{"compound": "cubic InZnNiPd", "space_group": "F-43m", "method": "MACE-MPA-0 (machine-learned potential)", "incompressibility [GPa]": 126}